Computed values

r²SCAN gives MgMnSn in F-43m a G of 32 GPa and a Young modulus of 79 GPa.
r2SCAN+rVV10 predicts that Bi<sub>2</sub>GeSe<sub>4</sub> in R-3m has a G of 24 GPa and a Young modulus of 60 GPa.
r²SCAN gives TiNb<sub>3</sub>B<sub>8</sub> in P6/mmm a G of 233 GPa and a Young modulus of 551 GPa.
r²SCAN predicts that HfZrTi<sub>2</sub>Mn<sub>8</sub> in R3m has a G of 85 GPa and a Young modulus of 179 GPa.
r²SCAN predicts that GaAsSe in Pbam has a G of 11 GPa and a Young modulus of 27 GPa.
r²SCAN gives CuMgFeRuO<sub>6</sub> in P1 a G of 68 GPa and a Young modulus of 179 GPa.
r2SCAN+U predicts that Cs3Cu5Mg3F24 in Cm has a G of 37 GPa and a Young modulus of 93 GPa.
r2SCAN+U gives Li2CuFeRh4O9 in R3m a G of 54 GPa and a Young modulus of 146 GPa.